With r2SCAN+rVV10, we obtain for initially clean rutile TiO₂(110) with 7.8 adsorbed HF molecules per nm² (1.15 nm² cell) (remark: a rebuilt layer, which a real surface needn't reach; from a provisional projection; sensitive to the slab's thickness) an average ICOHP of the F-Ti bonds for added F coordinated to 1 Ti of -4.41 eV and a ⟨ICOBI⟩(F–Ti), added F, CN_Ti = 1 of 0.58.